DFT results

compound  symmetry  system  functional  remark  result
Rb2PdH6  Fm-3m, #225  uniaxially strained by -0.8% along [110]  DFT-LDA  -  V/N 15.6 Å3/atom
FrLuTe2  P6_3/mmc, #194  -  DFT (PBEsol)  -  low-frequency dielectric constant 13.8
Ba2ZnH6  P-3m1, #164  +2.4% (0001) biaxial strain  PBEsol+D3(BJ)  -  lowest Γ-point phonon frequency excluding acoustic modes (imaginary reported as negative) 104.3 cm^-1; mean clamped-ion dielectric constant 6.290; static refractive index n(0) averaged over directions 2.508
MnCo2  Fd-3m, #227  -  r2SCAN meta-GGA  -  net magnetization 2.48 Bohr magnetons per atom
Ni2Al  Fd-3m  -  DFT (PBEsol)  without LO-TO splitting  highest Γ-point phonon frequency 436 cm^-1
Ta2VGeSi5  C2, #5  -  PET-OMat-S (machine-learned potential)  -  enthalpy of formation -0.40 eV/atom
SrMg2As2  P-3m1  +1.5% uniaxial strain along [0001]  DFT (PBEsol)  -  lowest Γ-point phonon frequency excluding acoustic modes (imaginary reported as negative) 105.0 cm^-1; κl,avg (300 K) 6.676 W/m·K; phonon thermal conductivity perpendicular to the c-axis at room temperature 6.807 W/m·K; phonon thermal conductivity along the c-axis at room temperature 6.415 W/m·K; orientation-averaged phonon thermal conductivity at room temperature for isotopically pure material 6.753 W/m·K
BaTiP2S8  P-3, #147  +1.5% (0001) biaxial strain  r2SCAN meta-GGA  without LO-TO splitting  highest Γ-point phonon frequency 608 cm^-1
Zr2Ti3VO2  Imm2  -3.6% uniaxial strain along [010]  r²SCAN+D3(BJ)+SOC  -  V/N 13.9 Å3/atom
W3Si4  I4/mmm, #139  -  DFT (PBEsol)  without LO-TO splitting  highest Γ-point phonon frequency 439 cm^-1
FeRuCuAl3  I4/mmm, #139  -  PET-OMat-S (machine-learned potential)  -  G_VRH 85.68 GPa; modulus of elasticity (Hill average) 217.5 GPa; maximum zone-centre phonon frequency ω_max of the modelled cell 374.9 cm^-1; energy of mixing ΔE_mix (reference states: Fe2CuAl3 and Ru2CuAl3, both in space group P4/mmm) 16.55 meV atom⁻¹; Poisson's ratio (Voigt–Reuss–Hill average) 0.269; polycrystalline longitudinal sound velocity 6.482 km s⁻¹
Y2ScAu3O6  C2/m  -  MACE-MPA-0 (machine-learned potential)  -  lowest Γ-point phonon frequency excluding acoustic modes (imaginary reported as negative) 44.89 cm^-1